First-principles data

DD-PBE0 on HSE06 geometries run on baddeleyite-type HfO2, Sn_{Hf}-Sr_{Hf} pair, charge -1, spin 1/2, about C1 symmetry (remark: this charge is never the stable one) finished: net spin on all the Hf atoms = -0.02 electrons, net spin on all the O atoms = 1.01 electrons, net spin on all the Sn atoms = -0.01 electrons, net spin on all the Sr atoms = 0.01 electrons